formula & symmetry & case & method & remark & result \\
\hline
Al(111) with Pt in a quarter of its top layer & - & - & PBEsol & the added element's arrangement is assumed & work function 4.12 eV \\
amorphous InGaO_x (In/Ga = 1/1) & - & O atom (bonded to 1 In and 2 Ga; 2.25 Å from the defect) at interstitial H (charge -1; as a hydroxyl; nearest metals Ga at 2.6 Å, In at 2.6 Å, In at 2.6 Å, Ga at 3.1 Å and In at 3.2 Å) & r2SCAN & such values missed their lab check; a learned potential made the glass; it may ionize in a larger cell; metals trap two of the electrons, and in HSE06 such forms are almost never as stable as charge +1; includes a lasting rearrangement of the glass & quadrupole coupling C_Q of ¹⁷O 5.36 MHz; field-gradient asymmetry η 0.44 \\
isolated Na adatom on single-layer MoS$_2$ & - & - & HSE06+D3(BJ)//r²SCAN+rVV10 & the same calculation in r2SCAN+rVV10 missed its lab check on metal adatoms & adsorption energy from the free atom (negative if bound) -1.549 eV \\
quartz (SiO$_2$) & P3$_2$21 & ($\mathrm{B_{Si}}$ + $\mathrm{Li_{i}}$) complex, charge +1, spin 1/2, about C1 symmetry & HSE06 & - & net spin on all the B atoms 0.00 electrons; net spin on all the Li atoms 0.00 electrons; net spin on all the O atoms 1.01 electrons; net spin on all the Si atoms -0.01 electrons \\